First-principles data

| compound | space group | functional | average volume per atom [Å³/atom] |
|---|---|---|---|
| Y2HfN3 | No. 166 | DFT-r2SCAN | 13 |